[DFT-r2SCAN] NbHfO4 in P2_1/c: cell volume per atom = 12.0 Å³/atom